At the r2SCAN level, interstitial B in MoP [P-6m2] (most stable site, B next to 3 P and 6 Mo) shows a B Bader charge of -0.24 e and a B Bader volume of 7.2 Å3.
At the r2SCAN level, boron trapped by the niobium vacancy in Nb4N3 [I4/mmm] (the lowest of the inequivalent Nb sites, B next to 5 Nb) shows a B Bader charge of -1.14 e and a B Bader volume of 12.0 Å3.
According to r2SCAN, B_i diffusion in ZrN [Fm-3m] (at rest B takes a site of N and pushes that atom out, at the highest saddle for diffusion in three dimensions, B next to 1 N) has a B Bader charge of 0.26 e and a B Bader volume of 6.0 Å3.
At the r2SCAN level, Si on B's site next to a vacancy of B in h-BN [P63/mmc] (at the measured lattice, charge 0, atom: B with 2 N at 1.41 to 1.44 Å and 1 Si at 2.00 Å, 2.0 Å from the defect) shows a net Bader charge on B in the ground state of 1.00 e and a B Bader charge variation ΔQ with respect to the perfect lattice of -1.22 e.